Compound & Symmetry & System & Theory & Remark & Hole effective mass (harmonic mean over directions) [mₑ] \\
\hline
AlB7N8 & Cmm2 & -1% uniaxial strain along [001] & GFN1-xTB (tight binding) & doubtful & 0.994 \\
W3MoSe4Te4 & Pmm2 & - & PBE+D3(BJ) & - & 1.216 \\
MgCdSnGeO6 & R3 & biaxial ε∥ = +1.5%, (0001) plane & GLLB-SC & - & 2.214 \\
SrPbTi2O6 & Pmm2 & - & WC & doubtful & 0.953 \\